DFT results

rev-vdW-DF2 run on Zr3S5Se (Cm) finished: calculated energy gap = 0.73 eV
HISS run on TaNb2 (Cmcm) finished: calculated energy gap = 0.00 eV
MS2 run on alpha′-Ag3In (Pm-3m) finished: calculated energy gap = 0.00 eV
HSE06 run on PbGeO4 (P21/c) finished: calculated energy gap = 1.06 eV
r2SCANh run on YScO4 (Cm), -1% biaxial strain in the (010) plane finished: calculated energy gap = 5.13 eV
WC run on SnInSb (P3m1), uniaxial strain ∥ [0001]: +0.75% finished: calculated energy gap = 0.00 eV
HSE06 run on V2CaO6 (C2/m) finished: calculated energy gap = 4.43 eV
HSE06 run on LuSr2PO6 (Fm-3m), initially in the Fm-3m phase finished: calculated energy gap = 6.67 eV
HSE06 run on Ca4Sc6O13 (I-43m) finished: calculated energy gap = 5.21 eV
PBE0 run on stannite Cu2CdSnS4 (I-42m), +2.4% uniaxial strain along [001], other dimensions held finished: calculated energy gap = 1.84 eV; vs measured: unstrained Cu2CdSnS4 (stannite, I-42m): band gap = 1.29 eV (direct)
LDA run on BiFeLa3 (R3m), +2% biaxial strain parallel to (0001), zero out-of-plane strain finished: calculated energy gap = 0.00 eV
PBEsol run on rhombohedral NbKO3 (R3m), uniaxial strain ∥ [1-100]: +0.75% (remark: doubtful: the cells may differ in a second way, such as a distortion that only some of them made, so their differences needn't come from the stated change) finished: calculated energy gap = 2.09 eV